First-principles data

DFT (r2SCAN) predicts that Ta2CrFe (space group Fm-3m) has a volume of 14 Å³ per atom. DFT-PBEsol gives YWO4 (space group Cmmm) ((001) in-plane biaxial strain of -1%) a volume of 13 Å³ per atom. DFT (LDA) predicts that Mg2Sc2Cu (space group I4/mmm) has a volume of 19 Å³ per atom. DFT (LDA) gives Ca2LaS3 (space group P-3m1) a volume of 22 Å³ per atom. DFT-PBEsol predicts that Cd3SnSe4 (space group I-42m) has a volume of 30 Å³ per atom. rev-vdW-DF2 predicts that KRhTe2 (space group P-3m1) has a volume of 29 Å³ per atom. DFT-PBEsol predicts that ZnGaAlSO3 (space group P1) has a volume of 14 Å³ per atom. hybrid DFT (HSE06) predicts that Lu2Zr2Ag (space group I4/mmm) has a volume of 24 Å³ per atom. PET-MAD-S 1.6 (machine-learned potential) gives NaMg2AlTe4 (space group I-42m) a volume of 34 Å³ per atom. r²SCAN+D3(BJ) predicts that NaPt2Se3 (space group R-3m) has a volume of 22 Å³ per atom. hybrid DFT (HSE06) gives HfAu4Si (space group Cmmm) a volume of 18 Å³ per atom. DFT-PBEsol predicts that ordered Si0.5Ge0.5 (space group P4322) (+1.2% [001] uniaxial strain) has a volume of 21 Å³ per atom. hybrid DFT (HSE06) gives W2Si (space group I4/mcm) a volume of 14 Å³ per atom. DFT-PBEsol gives KSrRhF6 (space group P312) a volume of 16 Å³ per atom. PET-MAD-S 1.6 (machine-learned potential) gives FrPdO2 (space group Cmcm) a volume of 25 Å³ per atom. DFT (r2SCAN) predicts that ordered Ba2Si0.5Ge0.5O4 (space group Pmn21) (at 4 GPa) has a volume of 16 Å³ per atom.